{"formula": "reaction Ir(EtCp)(chd)* → Ir(cyclo[CH2CHCHCHCHCH])(EtCp)* + H* on Ir(111) precovered with 5.6 NH per nm²", "case": "1.61 nm² cell, chd: 1,3-cyclohexadiene", "xc": "RPBE//rev-vdW-DF2", "remark": "the layer rearranges into a lower form than its reference; counts from the reactant's rearranged layer; the search may have missed a lower arrangement of the layer; the reactant is unbound in this method, so this means little", "reaction barrier measured from the adsorbed reactant [eV]": 1.44}
{"formula": "the reaction CHC* → C2* + H* on Si/Ti-terminated C54-TiSi2(131) (axes a < b < c)", "xc": "optB88-vdW//rev-vdW-DF2", "remark": "the same calculation in rev-vdW-DF2 missed its lab check", "reaction barrier measured from the adsorbed reactant [eV]": 0.98}
{"formula": "O2(ads) → 2 O(ads) on the Ru(10-15) surface with a preadsorbed dmpd coverage of 1.2 nm⁻²", "case": "1.69 nm² cell, dmpd: 2,4-dimethylpentadienyl", "xc": "r2SCAN+rVV10//rev-vdW-DF2", "remark": "the same calculation in rev-vdW-DF2 missed its lab check on clean surfaces' barriers; an adsorbed state may be short-lived; it may split as it lands", "reaction barrier measured from the adsorbed reactant [eV]": 0.05}
{"formula": "CH2CHCH(ads) → CH2CCH(ads) + H(ads) on the Rh(100) surface", "xc": "r2SCAN+rVV10//rev-vdW-DF2", "remark": "the same calculation in rev-vdW-DF2 missed its lab check", "reaction barrier measured from the adsorbed reactant [eV]": 0.25}
{"formula": "*CH3CC → *CH2CC + *H on Ni2Al3(10-11) (Al-terminated)", "xc": "optB88-vdW//rev-vdW-DF2", "remark": "the same calculation in rev-vdW-DF2 missed its lab check", "reaction barrier measured from the adsorbed reactant [eV]": 1.12}
{"formula": "reaction Ta(cyclo[CCHCHCHCH])(Cp)* → Ta(Cp)* + cyclo[CCHCHCHCH]* on N-terminated ε-TaN(10-11)", "xc": "r2SCAN+rVV10//rev-vdW-DF2", "remark": "the same calculation in rev-vdW-DF2 missed its lab check; an adsorbate's ring lies on the surface, and has nearly left its metal; a much lower path may exist", "reaction barrier measured from the adsorbed reactant [eV]": 1.82}
{"formula": "the reaction RuCl4* → RuCl3* + Cl* on Al-terminated RuAl(100) precovered with 5.6 Cl per nm²", "case": "1.07 nm² cell", "xc": "r2SCAN+rVV10//rev-vdW-DF2", "remark": "the same calculation in rev-vdW-DF2 missed its lab check on clean surfaces' barriers; the barrier may be too high, as the path starts above the reactants' lowest state; the layer rearranges into a higher form than its reference, and a lower one may exist; the search may have missed a lower arrangement of the layer; may be bound too weakly, as this method favours another spin", "reaction barrier measured from the adsorbed reactant [eV]": 1.01, "ETS − E(gas-phase reactant) [eV]": -4.17, "ΔETS relative to the clean surface (gas-phase reference for both) [eV]": 2.30}
{"formula": "the reaction CH3CH2CH2* → CH3CH2CH* + H* on Mo/Si-terminated tetragonal MoSi2(110)", "xc": "r2SCAN+rVV10//rev-vdW-DF2", "remark": "the same calculation in rev-vdW-DF2 missed its lab check", "reaction barrier measured from the adsorbed reactant [eV]": 0.66}
{"formula": "reaction Al(iPr-amd)(C2H5)2* → Al(iPr-amd)(C2H5)* + C2H5* on Al/Cu-terminated η2-CuAl(001) (axes b < c < a)", "case": "iPr-amd: N,N'-diisopropylacetamidinate", "xc": "optB88-vdW//rev-vdW-DF2", "remark": "the same calculation in rev-vdW-DF2 missed its lab check; the barrier may be too low, as DFT didn't follow the whole path", "reaction barrier measured from the adsorbed reactant [eV]": 0.23, "ETS − E(gas-phase reactant) [eV]": -1.29}
{"formula": "scission of surface-bound W(CH3)(CH) into surface-bound W(CH3) and CH on W(110)", "xc": "RPBE//rev-vdW-DF2", "reaction barrier measured from the adsorbed reactant [eV]": 0.60}
{"formula": "SiH2I2* → SiHI2* + H*, Ni/Si-terminated NiSi(111), 1.9 acac nm⁻² precoverage", "case": "1.54 nm² cell, acac: acetylacetonate", "xc": "rev-vdW-DF2", "remark": "this method missed its lab check on clean surfaces' barriers; a lower path may have been missed; the saddle is mainly another motion than the bond's breaking", "reaction barrier measured from the adsorbed reactant [eV]": 0.13, "transition-state energy relative to the separately adsorbed products [eV]": 1.22, "ETS − E(gas-phase reactant) [eV]": -0.51}
{"formula": "SiCl4* → SiCl3* + Cl* on the Ni-terminated (100) surface of δ-Ni2Si (b < a < c setting) with 5.7 CO/nm² preadsorbed", "case": "1.05 nm² cell", "xc": "r2SCAN+rVV10//rev-vdW-DF2", "remark": "the same calculation in rev-vdW-DF2 missed its lab check on clean surfaces' barriers; the layer rearranges into a higher form than its reference, and a lower one may exist", "reaction barrier measured from the adsorbed reactant [eV]": 0.66}
{"formula": "bond scission in CH3* yielding CH2* + H* on Si-terminated NbSi2(10-12) after adsorption of an additional 11.7 Si atoms nm⁻²", "case": "1.53 nm² cell", "xc": "rev-vdW-DF2", "remark": "this method missed its lab check on clean surfaces' barriers; the layer has a lower arrangement that the search missed", "reaction barrier measured from the adsorbed reactant [eV]": 1.78, "transition-state energy relative to the separately adsorbed products [eV]": 1.84, "ΔETS relative to the clean surface (gas-phase reference for both) [eV]": 0.56}
{"formula": "the reaction SiI2OC(CH3)(CHC(CH3)(O))* → acac* + SiI2* on Sc/Si-terminated ScSi(010) (axes c < a < b)", "case": "acac: acetylacetonate", "xc": "r2SCAN+rVV10//rev-vdW-DF2", "remark": "the same calculation in rev-vdW-DF2 missed its lab check; only an estimate, as no saddle converged; a reactant or product has no intact minimum; further bonds break past the saddle", "reaction barrier measured from the adsorbed reactant [eV]": 0.39}
{"formula": "AlCl3* → AlCl2* + Cl*, Al/Cu-terminated θ-CuAl2(101)", "xc": "r2SCAN+rVV10//rev-vdW-DF2", "remark": "the same calculation in rev-vdW-DF2 missed its lab check", "reaction barrier measured from the adsorbed reactant [eV]": 0.05, "ETS − E(gas-phase reactant) [eV]": -1.73}
{"formula": "the reaction AlH2(Cp)* → AlH2* + (Cp)* on Al/Rh-terminated RhAl(110)", "xc": "optB88-vdW//rev-vdW-DF2", "remark": "the same calculation in rev-vdW-DF2 missed its lab check; an adsorbate's ring lies on the surface, and has nearly left its metal", "reaction barrier measured from the adsorbed reactant [eV]": 0.29}
{"formula": "the reaction MoO2(acac)2* → MoO(acac)2* + O* on Mo(321) precovered with 1.2 acac per nm²", "case": "1.67 nm² cell, acac: acetylacetonate", "xc": "r2SCAN+rVV10//rev-vdW-DF2", "remark": "the same calculation in rev-vdW-DF2 missed its lab check on clean surfaces' barriers; the saddle has no imaginary mode on a rigid slab", "reaction barrier measured from the adsorbed reactant [eV]": 0.76, "ETS − E(gas-phase reactant) [eV]": -6.24}
{"formula": "the reaction CH3CH2O* → CH3CHO* + H* on Pt(111)", "xc": "optB88-vdW//rev-vdW-DF2", "remark": "the same calculation in rev-vdW-DF2 missed its lab check", "reaction barrier measured from the adsorbed reactant [eV]": 0.20}
{"formula": "elementary step Hf(NH3)F2* → Hf(NH3)F* + F* at the Hf/N-terminated (100) surface of HfN", "xc": "r2SCAN+rVV10//rev-vdW-DF2", "remark": "the same calculation in rev-vdW-DF2 missed its lab check", "reaction barrier measured from the adsorbed reactant [eV]": 1.32}
{"formula": "1-dimethylamino-2-propoxide ligand loss from AlH2(dmap)* on Al-terminated NiAl(100), leaving AlH2* and dmap* on the surface", "case": "dmap: 1-dimethylamino-2-propoxide", "xc": "r2SCAN+rVV10//rev-vdW-DF2", "remark": "the same calculation in rev-vdW-DF2 missed its lab check; only an estimate, as no saddle converged", "reaction barrier measured from the adsorbed reactant [eV]": 1.98, "ETS − E(gas-phase reactant) [eV]": -1.69}
{"formula": "SiCl4* → SiCl3* + Cl* on Si-terminated PtSi(011) (b < a < c) with 5.1 F nm⁻² preadsorbed", "case": "1.58 nm² cell", "xc": "RPBE//rev-vdW-DF2", "remark": "the surface itself rearranges; the layer rearranges into a higher form than its reference, and a lower one may exist; the reactant is unbound in this method, so this means little", "reaction barrier measured from the adsorbed reactant [eV]": 2.45}
{"formula": "splitting of Co(CH2CHCH2)(CO)2* into Co(CO)2* + CH2CHCH2* on the mixed cobalt/silicon-terminated CoSi2(110) surface", "xc": "rev-vdW-DF2", "remark": "this method missed its lab check; the barrier may be too low, as DFT didn't follow the whole path", "reaction barrier measured from the adsorbed reactant [eV]": 0.70}
{"formula": "B2* cracking to 2 atomic B* on a CoSi(100) slab with an Co/Si mixed termination", "xc": "optB88-vdW//rev-vdW-DF2", "remark": "the same calculation in rev-vdW-DF2 missed its lab check; the surface itself rearranges; the saddle has no imaginary mode on a rigid slab; the top lies below the separated reactants or products", "reaction barrier measured from the adsorbed reactant [eV]": 1.51}
{"formula": "reaction Si2Cl6* → SiCl2SiCl3* + Cl* on Si-terminated IrSi(011) (axes b < a < c) precovered with 2.5 CH2CHCH2 per nm²", "case": "1.57 nm² cell", "xc": "rev-vdW-DF2", "remark": "this method missed its lab check on clean surfaces' barriers; the barrier may be too high, as the path starts above the reactants' lowest state", "reaction barrier measured from the adsorbed reactant [eV]": 1.15, "ETS − E(gas-phase reactant) [eV]": 0.63, "ΔETS relative to the clean surface (gas-phase reference for both) [eV]": 0.51}
{"formula": "surface reaction AlCl3F* → AlCl3* + F* on aluminum-terminated D023-ZrAl3(110)", "xc": "rev-vdW-DF2", "remark": "this method missed its lab check", "reaction barrier measured from the adsorbed reactant [eV]": 0.15}
{"formula": "*MoOBr4 → *MoOBr3 + *Br on Mo5Si3(110) (Si-terminated)", "xc": "RPBE//rev-vdW-DF2", "reaction barrier measured from the adsorbed reactant [eV]": 0.06, "ETS − E(gas-phase reactant) [eV]": -1.77}
{"formula": "the reaction MoF5* → MoF4* + F* on Si-terminated Mo3Si(110) precovered with 17.7 Mo per nm²", "case": "1.35 nm² cell", "xc": "optB88-vdW//rev-vdW-DF2", "remark": "the same calculation in rev-vdW-DF2 missed its lab check on clean surfaces' barriers; an adsorbed state may be short-lived; it may split as it lands; further bonds break past the saddle", "reaction barrier measured from the adsorbed reactant [eV]": 0.01}
{"formula": "reaction cyclo[C(C)CHCHCHCH]* → CHCHC(C)CHCH* on Si-terminated HfSi(210) (axes b < c < a)", "xc": "rev-vdW-DF2", "remark": "this method missed its lab check", "reaction barrier measured from the adsorbed reactant [eV]": 1.36}
{"formula": "the reaction Ni(CH2CHCH2)2* → Ni(CH2CHCH2)(CH2CCH2)* + H* on Si-terminated NiSi2(111) precovered with 7.8 Cl per nm²", "case": "1.15 nm² cell", "xc": "rev-vdW-DF2", "remark": "this method missed its lab check on clean surfaces' barriers; it may split as it lands; the surface itself rearranges; the layer rearranges into a higher form than its reference, and a lower one may exist", "reaction barrier measured from the adsorbed reactant [eV]": 2.49}